At the HSE06 level, a substitutional Cd impurity in Si (charge 0, spin 1, about C3v symmetry, nucleus: Si with 4 Si at 2.31 to 2.36 Å, 2.31 Å from the atom with the most spin, mean of 3 alike) (remark: the ground state is unsure) shows a spin-up minus spin-down electron count in the atom's Voronoi cell of 0.009 electrons, a l = 0 projected spin population in the atom's PAW sphere of -0.001 electrons and a d contribution to the site's PAW-sphere spin magnetisation of 0.003 electrons.

According to DD-PBE0 on HSE06 geometries, C-site N paired with C-site P in 4H-SiC (P6<sub>3</sub>mc, No. 186) (4H polytype, charge +1, spin 1/2, on the hexagonal site of C and the hexagonal site of C, about C1 symmetry, nucleus: Si with 3 C at 1.87 to 1.89 Å and 1 N at 1.90 Å, 2.74 Å from the atom with the most spin) (remark: sensitive to the k-mesh) has a spin-up minus spin-down electron count in the atom's Voronoi cell of 0.086 electrons.